We ran PET-MAD on the (110) surface of Mo5As4 in I4/m and found that its MLIP molecular adsorption energy of H₂ (MLIP-relaxed structures) is -0.43 eV.

When Sr₅Cu₂O₈(1 0 1) surface in I4/mmm is calculated with PET-MAD, the MLIP molecular adsorption energy of H₂ (MLIP-relaxed structures) is -0.08 eV.

We ran PET-MAD on the (100) surface of HfSe2 in Fd-3m and found that its MLIP molecular adsorption energy of H₂ (MLIP-relaxed structures) is -0.17 eV.

When WRu₇(0001) surface in P6̄m2 is calculated with PET-MAD, the MLIP molecular adsorption energy of H₂ (MLIP-relaxed structures) is -0.09 eV.

When CsCl-type ScRh(1 1 0) surface is calculated with PET-MAD, the MLIP molecular adsorption energy of H₂ (MLIP-relaxed structures) is -0.07 eV.

When NiZn₃(1 1 2) surface in I4/mmm is calculated with PET-MAD, the MLIP molecular adsorption energy of H₂ (MLIP-relaxed structures) is -0.32 eV.

We ran PET-MAD on Lu₂Mn₁₂P₇(101̄0) surface in P6̄ and found that its MLIP molecular adsorption energy of H₂ (MLIP-relaxed structures) is -1.02 eV.

When Zr₂Fe₁₂P₇(101̄0) surface in P6̄ is calculated with PET-MAD, the MLIP molecular adsorption energy of H₂ (MLIP-relaxed structures) is -1.03 eV.